Task: estimate the DFT (PBEsol) result for Pd7Te in Fm-3m.
Answer: density of states N(E) averaged over approximately EF ± 0.4 eV 1.206 states/eV per atom

Q: What does HISS give for Ta at the Sc position (Ta(Sc)) in Heusler InNi2Sc (1 in every 8 substituted)?
A: The density of states N(E) averaged over approximately EF ± 0.4 eV is 0.427 states/eV per atom.

Q: What does r2SCAN meta-GGA give for neutral Cu on the W site (Cu(W)) (14-fold site) in Al4CuRuW2 in Pmm2 (32-atom host supercell)?
A: The density of states N(E) averaged over approximately EF ± 0.4 eV is 0.420 states/eV per atom.

Task: estimate the r2SCAN meta-GGA result for neutral Co on the Ti site (Co(Ti)) (site 3 of 3) in Al5CoTaTi3 in P4mm (40-atom host supercell).
Answer: density of states N(E) averaged over approximately EF ± 0.4 eV 0.571 states/eV per atom, spin polarization around the Fermi energy 1.24 % and highest spin moment of any atom 1.790 Bohr magnetons

Task: estimate the MS-PBEl result for Zn3Cu2Ni in P4/mmm.
Answer: density of states N(E) averaged over approximately EF ± 0.4 eV 0.332 states/eV per atom

Task: estimate the rMS-RPBEl result for Na at the vanadium position (Na(V)) in AlB2-type vanadium diboride (1 in every 8 substituted).
Answer: density of states N(E) averaged over approximately EF ± 0.4 eV 0.333 states/eV per atom

Q: What does BEEF-vdW give for Sn at the Pd position (Sn(Pd)) (site 2 of 2) in TiAl3-type InPd3 (1 in every 24 substituted)?
A: The density of states N(E) averaged over approximately EF ± 0.4 eV is 0.435 states/eV per atom.

Task: estimate the DFT (PBEsol) result for GaIn3Co2Y4 in Cm.
Answer: density of states N(E) averaged over approximately EF ± 0.4 eV 0.729 states/eV per atom

Q: What does MS-PBEl give for P substituting for C (next to 6 Ti) in ZrTi3C2 in P-3m1 (1 in 12)?
A: The density of states N(E) averaged over approximately EF ± 0.4 eV is 0.737 states/eV per atom.

Task: estimate the TM result for a neutral Pd-site vacancy (V(Pd)) (9-fold site) in Al6Pd4Ca in P-6m2 (33-atom host supercell).
Answer: density of states N(E) averaged over approximately EF ± 0.4 eV 0.355 states/eV per atom

Q: What does HSE06 hybrid DFT give for Se substituting for Cl in Rb2AgBr3Cl in Amm2 (25% Se)?
A: The density of states N(E) averaged over approximately EF ± 0.4 eV is 0.336 states/eV per atom.

Task: estimate the rVV10 result for Li at the Sn position (Li(Sn)) (site 1 of 7) in Sn7CdO8 in P4mm (1 in every 14 substituted).
Answer: density of states N(E) averaged over approximately EF ± 0.4 eV 0.150 states/eV per atom

Q: What does optB88-vdW give for Ir substituting for Pt (next to 6 Pt and 6 Rh) in Rh5Pt7 in C2/m (1 in 21)?
A: The density of states N(E) averaged over approximately EF ± 0.4 eV is 1.584 states/eV per atom.

Task: estimate the r2SCAN meta-GGA result for Ti5B6 in Cmmm (remark: doubtful: the average over energy may be far from the value at the Fermi level itself, and can even change the other way).
Answer: density of states N(E) averaged over approximately EF ± 0.4 eV 0.431 states/eV per atom

Q: What does DFT-LDA give for AlMgB4 in P6/mmm?
A: The density of states N(E) averaged over approximately EF ± 0.4 eV is 0.120 states/eV per atom.

Task: estimate the r2SCAN meta-GGA result for Bi2RuSc6 in P-62m.
Answer: density of states N(E) averaged over approximately EF ± 0.4 eV 0.924 states/eV per atom